crystal, space group, system, theory, remark, result
Rh, Fm-3m, "free-standing 1.21 nm thick (110) film, 9 atomic layers, with 9.8 F atoms/nm² adsorbed in an ordered layer on the top face", r2SCAN, "magnetic here, unlike the bulk, perhaps spuriously", z(F) − z(highest film atom) 1.57 Å; minimum distance between adsorbed F and its nearest Rh neighbor 2.07 Å
osmium, P63/mmc, "freestanding 0.65-nm-thick (0001)-oriented thin film, 3 layers of atoms, upper face decorated with ordered fluorine adatoms at an areal density of 7.7 nm⁻²", r2SCAN, -, z(F) − z(highest film atom) 1.93 Å; minimum distance between adsorbed F and its nearest Os neighbor 1.93 Å